a single Y adatom on W(110) by DFT-PBEsol (remark: the same calculation in r2SCAN+rVV10 missed its lab check on barriers) -> hopping diffusion barrier in the easiest direction 0.302 eV
bixbyite Y$_{2}$O$_{3}$, vacancy–N defect pair (V$_\text{Y}$–N$_\text{O}$), charge +1, spin 1/2, on the Y site with 6 O at a mean 2.28 Å, about C1 symmetry, nucleus: Y with 6 O at 2.21 to 2.43 Å and 1 N at 2.87 Å, 2.87 Å from the atom with the most spin by PBEsol on HSE06 geometries -> net spin on the atom (in its Voronoi cell) 0.013 electrons
solid Ti(C4H10Se)2Cl4 (C4H10Se has SMILES CC[Se]CC), molecular crystal, space group P21/c, 4 formula units per primitive cell by rev-vdW-DF2 (remark: this method missed its lab check on differences between like compounds; melting and decomposition are ignored; this method overstates metal-organics' vapor pressures, on average over tenfold; this functional's sublimation energies depend on the pseudopotentials) -> log10 of the vapor pressure in Pa (25 °C) -5.9, log10 of the vapor pressure in Pa (125 °C) 0.0, log10 of the vapor pressure in Pa (175 °C) 1.9, log10 of the vapor pressure in Pa (225 °C) 3.4, sublimation temperature at a vapor pressure of 1 Torr 456 K
rutile (TiO$_{2}$), Zn substituting for Ti (Zn$_\text{Ti}$), charge -1, spin 1/2, about Cs symmetry, nucleus: O with 2 Ti at 2.09 Å and 1 Zn at 2.11 Å, with the most spin by hybrid DFT (HSE06) (remark: this charge is never the stable one) -> net p spin on the atom (in its PAW sphere) 0.712 electrons
cubic BN (F$\bar{4}$3m, No. 216), cleavage along the (111) plane, with a stepped cut in a cell of 5.11 × 5.11 Å at 60° by r2SCAN+rVV10 on r2SCAN geometries (remark: not checked against measurements; may depend on the slab's thickness; the slab has begun to turn into another phase) -> relaxed work of separation (both faces together, for the lowest structure found in r2SCAN) 9.17 J/m²
gaseous PH(NEtMe)2⁺, doublet, cation of: bis(ethylmethylamino)phosphine by ωB97X-D3(BJ) -> P-H distance (center to ligand) 1.410 Å, shortest P-N distance (center to ligand) 1.618 Å, longest P-N distance (center to ligand) 1.670 Å, smallest H-P-N angle 101 degrees, largest H-P-N angle 107 degrees, N-P-N angle 114 degrees
α-quartz SiO$_{2}$, S–F defect pair (S$_\text{O}$–F$_\text{O}$), net spin 1 μB at charge 0 and 0 μB at charge -1, in a metastable form at charge 0 by DD-r2SCAN (remark: it has rearranged away from the named sites; one charge is never the lowest (negative U); one vibration describes it poorly; such values missed their lab check) -> Huang Rhys factor (charge 0, from the geometry of charge -1) 88, effective phonon energy (charge 0, along the 0/-1 configuration coordinate) 20 meV, Huang Rhys factor (charge -1, from the geometry of charge 0) 110, effective phonon energy (charge -1, along the 0/-1 configuration coordinate) 31 meV, emission width at 0 K (electron capture at charge 0) 0.52 eV, emission width at 0 K (hole capture at charge -1) 0.50 eV
β-Si3N4(0001) with 6.0 NH2 and 6.0 NH per nm², band of the rock of NH2 bonded to Si (mixed with the antisymmetric Si-N stretch of NH bonded to two Si; 2 modes per cell) at the reacting site before the step N-H* + SiH3(NiPr2) → N-SiH3* + HNiPr2, 1.5 nm² cell by r2SCAN+rVV10 (remark: less sure, as it couples to atoms that were held) -> share of the named motion in the band 66 %
reaction AlH(CH3)2* → Al(CH3)2* + H* on Al-terminated θ-CuAl2(001) precovered with 2.2 hfac per nm², 1.83 nm² cell, hfac: hexafluoroacetylacetonate by rev-vdW-DF2 (remark: this method missed its lab check on clean surfaces' barriers; the layer has a lower arrangement that the search missed; counts from the reactant's rearranged layer; the search may have missed a lower arrangement of the layer) -> energy of the transition state relative to the gas-phase reactant -0.89 eV
tetragonal GeO$_{2}$, Hg substituting for Ge (Hg$_\text{Ge}$), charge 0, spin 1, about D2h symmetry, nucleus: O with 2 Ge at 1.84 Å and 1 Hg at 2.06 Å, 2.06 Å from the atom with the most spin, mean of 2 alike by hybrid DFT (HSE06) -> isotropic ¹⁷O hyperfine coupling a -47.3 MHz, axial ¹⁷O hyperfine coupling b (A∥ = a + 2b) -16.7 MHz, quadrupole coupling eQVzz/h of ¹⁷O 9.23 MHz, field-gradient asymmetry η 0.27, net spin on the atom (in its Voronoi cell) 0.187 electrons, net s spin on the atom (in its PAW sphere) 0.012 electrons
the reaction Ta(N(CH3)2)5(NH2)* → Ta(HN(CH3)2)(N(CH3)2)4(NH)* on N-terminated ε-TaN(10-11) by optB88-vdW//rev-vdW-DF2 (remark: this method puts whole depositions too far uphill) -> reaction energy (each species adsorbed separately) -0.20 eV
cubic ordered In$_{0.25}$Al$_{0.75}$P (P$\bar{4}$3m, No. 215), Pb substituting for In (Pb$_\text{In}$), an ordered alloy by DD-RSH-CAM (remark: a lower state may be missing; a further charge may be stable; this method missed its lab check) -> highest stable charge 1 e, lowest stable charge -1 e
amorphous Ga-Zn oxide (Ga:Zn = 2:1), O atom (bonded to 3 Ga; 2.71 Å from the defect) at an O vacancy with one H 2.2 Å away (charge -1; as H on metal; the missing O was bonded to 2 Ga and 1 Zn; the metals nearest to the vacant site are Ga at 1.2 Å, Zn at 1.9 Å, Ga at 2.4 Å, Ga at 2.7 Å and Zn at 3.1 Å) by DFT (r2SCAN) (remark: not checked against measurements; a learned potential made the glass; metals trap two of the electrons; without the cell's charged background, about 0.2 eV higher per unit of positive charge; with the core hole its sign may differ) -> initial-state O 1s binding-energy shift (relative to its element's mean in the defect-free film) 0.81 eV, initial-state O 1s binding-energy shift (relative to the same atom without the defect) 0.36 eV
HCOOH* → COOH* + H* on acac-precovered Mo(321) (1.8 acac/nm²), 1.67 nm² cell, acac: acetylacetonate by harmonic transition-state theory on RPBE//rev-vdW-DF2 (remark: the layer has a lower arrangement that the search missed; any barrier to entering the layer is left out) -> log10 of the reaction probability per collision from the gas (300 °C, if the layer doesn't block it) -0.1
bixbyite In$_{2}$O$_{3}$, Ag substituting for In (Ag$_\text{In}$), charge +1, spin 1/2, on the In site with 6 O at a mean 2.18 Å, about Ci symmetry, nucleus: O with 3 In at 2.14 to 2.20 Å and 1 Ag at 2.24 Å, 2.24 Å from the atom with the most spin, mean of 2 alike by hybrid DFT (HSE06) -> net p spin on the atom (in its PAW sphere) 0.224 electrons
a shorted capacitor of polar (Pca21) Hf0.5Zr0.5O2 (001) between Ti-ended TiN(111) electrodes, 8 cation planes thick, ordered alloy, rock-salt TiN strained to fit the film, abrupt single-domain model, polarization counted from cubic fluorite, with W in place of all the outermost cations and 1 O added for each outermost cation at its top interface, polarized toward the top interface, planes counted from the interface that the polarization points away from by r2SCAN+rVV10 (remark: not checked against measurements) -> mean cation Bader charge in cation plane 1 2.25 e, mean cation Bader charge in cation plane 2 2.66 e, mean cation Bader charge in cation plane 3 2.67 e, mean cation Bader charge in cation plane 4 2.67 e, mean cation Bader charge in cation plane 5 2.67 e, mean cation Bader charge in cation plane 6 2.67 e
Ga$_{2}$O$_{3}$ in the amorphous phase, Ga atom (bonded to 5 O; 3.67 Å from the defect) at an O vacancy (charge +2; the missing O was bonded to 3 Ga; nearest metals Ga at 1.9 Å, Ga at 2.2 Å, Ga at 2.9 Å, Ga at 3.0 Å and Ga at 3.2 Å) by LAK on r2SCAN geometries (remark: such values missed their lab check; a learned potential made the glass; includes a lasting rearrangement of the glass) -> quadrupole coupling C_Q of ⁷¹Ga -10.8 MHz
initially bare rutile SnO2(110), after adsorbing 3.1 HF per nm², 1.29 nm² cell by r2SCAN+rVV10 (remark: sensitive to the slab's thickness) -> highest occupied level of the slab's upper half (relative to vacuum) -8.15 eV, lowest unoccupied level of the slab's upper half (relative to vacuum) -5.87 eV
heavily Tl-doped Si$_{3}$Ge (P-4m2) with 2.08% substitution on the Si sublattice (7.5×10²⁰ cm⁻³), ordered alloy, periodic array of neutral dopants, site beside 2 Si and 2 Ge, at the undoped r2SCAN lattice, site symmetry mm2, no spin-orbit coupling by HSE06 on r2SCAN geometries (remark: not checked against measurements; another form is close in energy, and other methods may prefer it; the band is ill-defined at some k-points) -> Fermi level below the valence band edge 0.215 eV, Fermi level below the conduction band edge 0.932 eV
ligand-exchange pathway from NbCl$_{5}$ + GeH$_{4}$ to NbHCl$_{4}$ + GeH$_{3}$Cl in the gas phase by CCSD(T)//ωB97X-D3(BJ) (remark: not checked against measurements) -> reaction enthalpy at 298 K 38.0 kJ/mol
tetragonal NbAl$_{3}$ (I4/mmm, No. 139), vacancy-mediated Ru diffusion, starting from Ru on Al's site and a vacancy of Al, whose lowest pair has Ru moved to Nb's site by optB86b-vdW on r2SCAN geometries (remark: not checked against measurements; activation energies built on it missed their lab check) -> migration barrier (within the (001) plane) 1.01 eV, upper bound on the migration barrier (in all three dimensions) 1.54 eV, top of the highest hop in which the guest moves (above the lowest guest-vacancy pair) 1.01 eV
HCO adsorbed on Rh(111) with an F precoverage of 9.9 nm⁻², 1.01 nm² cell by rev-vdW-DF2 (remark: this method missed its lab check on clean surfaces; an adsorbed state may be short-lived) -> change in adsorption energy from the clean surface (positive if weaker) 0.26 eV
Ni2Si (Pnma), Mn on Si's site by PBEsol on r2SCAN geometries (remark: not checked against measurements) -> solution energy (against bulk Mn and bulk Si) 1.82 eV
sapphire (Al$_{2}$O$_{3}$), Zr–Mg defect pair (Zr$_\text{Al}$–Mg$_\text{Al}$), in its lowest form at each charge by hybrid DFT (HSE06) (remark: not checked against measurements) -> transition level above valence band (0/-1) 6.58 eV, pressure coefficient of the transition level's height above the valence band (0/-1) 15 meV/GPa, pressure coefficient of the transition level's depth below the conduction band (0/-1) 36 meV/GPa